- thermal ALD of CoSi on Co/Si-terminated CoSi(100) from Co(iPr-amd)2, then SiHCl3, then H2, doses: 10 Pa for 2 s then 100 Pa for 10 s then 100 Pa for 10 s, with 5 s purges, iPr-amd: N,N'-diisopropylacetamidinate: a mean-field microkinetic model on r²SCAN+rVV10//rev-vdW-DF2 (worse than guessing on published processes) (remark: this model missed its lab check; growth from the precursor alone may be false; the precursor already loosens a ligand as it lands; the model has no sink for the precursor's carbon, so any that stays limits growth; some by-products' volatility is assumed; the precursor may be bound too weakly, as this method favours another spin; the slab's lower magnetic state isn't used; self-limited growth, off the film's composition, with solid Si3N4 favoured) net areal density of Co atoms added per cycle at 200 °C 0.38 atoms/nm², net areal density of Si atoms added per cycle at 200 °C 0.74 atoms/nm²
- thermal ALD of CoSi2 on Si-terminated CoSi2(111) from Co(iPr-amd)2, then SiH3N(CH3)2, doses: 10 Pa for 2 s then 100 Pa for 10 s, with 5 s purges, iPr-amd: N,N'-diisopropylacetamidinate: a mean-field microkinetic model on r²SCAN+rVV10//rev-vdW-DF2 (worse than guessing on published processes) (remark: this model missed its lab check; growth from the precursor alone may be false; the precursor already loosens a ligand as it lands; the model has no sink for the precursor's carbon, so any that stays limits growth; the precursor may be bound too weakly, as this method favours another spin; saturation is unsure, as dense layers rebuild the surface; no growth of CoSi2, with solid C favoured; that may be false, as this functional puts deposition too far uphill) net areal density of Co atoms added per cycle at 300 °C 0.050 atoms/nm², net areal density of Si atoms added per cycle at 300 °C 0.10 atoms/nm²